First-principles data

formula & symmetry & system & theory & quadrupole coupling eQVzz/h of ⁶⁹Ga [MHz] & net spin on the atom (in its Voronoi cell) [electrons] \\
\hline
wurtzite GaN & P63mc & Ca on Ga's site next to Sc on Ga's site, charge 0, spin 1/2, about C1 symmetry, nucleus: Ga with 4 N at 1.93 to 1.95 Å, 3.36 Å from the atom with the most spin & PBEsol on HSE06 geometries & -2.53 & -0.001 \\